Computed values

| Crystal | Symmetry | Case | Functional | Remark | Isotropic ²⁰⁹Bi hyperfine coupling a [MHz] | Axial ²⁰⁹Bi hyperfine coupling b (A∥ = a + 2b) [MHz] |
|---|---|---|---|---|---|---|
| sinoite (disilicon dinitride oxide) | - | point defect Bi_Si, charge 0, spin 1/2, about C1 symmetry, nucleus: Bi with 1 O at 2.10 Å and 3 N at 2.10 to 2.12 Å, part of the defect, 2.1 Å from the atom with the most spin | DD-PBE0 on HSE06 geometries | the isotropic part lacks core polarization | 20135 | 84.7 |
| beta-Si3N4 | P63/m | Bi on Si's site, charge 0, spin 1/2, about Cs symmetry, nucleus: Bi with 4 N at 2.09 to 2.11 Å, part of the defect, 2.11 Å from the atom with the most spin | HSE06 | this charge is never the stable one; the isotropic part lacks core polarization | 24879 | -38.5 |
| alpha-quartz silica | - | point defect Bi_Si, charge 0, spin 1/2, about C1 symmetry, nucleus: Bi with 4 O at 2.02 to 2.11 Å, part of the defect, 2.11 Å from the atom with the most spin | DD-PBE0 on HSE06 geometries | the isotropic part lacks core polarization | 23582 | -90.9 |
| silicon | - | (Bi_Si–Te_Si) defect complex, charge 0, spin 1/2, about C3v symmetry, nucleus: Bi with 3 Si at 2.62 to 2.63 Å and 1 Te at 3.21 Å, part of the defect, 3.99 Å from the atom with the most spin | HSE06 | probably depends on the cell's size; rough, as it's sensitive to the k-mesh; the isotropic part lacks core polarization | -60.6 | 3.32 |